Within vdW-DF2, CoNiCu (P3m1) is found to have a net magnetization of 0.7 μB/atom.

Within hybrid DFT (HSE06), a 2D form of ordered Hf0.5Zr0.5S2 (+1.5% biaxial strain in its plane) is found to have a CBM depth below vacuum of 4.9 eV.

MgGeZnO3 (P3m1) was studied in SevenNet-0 (machine-learned potential) (remark: without LO-TO splitting), where its top zone-centre optical mode equals 559 cm-1.

Within MACE-MPA-0 (machine-learned potential), GaAlO3 (Cm, No. 8) (-2% biaxial strain in the (001) plane) is found to have an average volume per atom of 10 Å³/atom.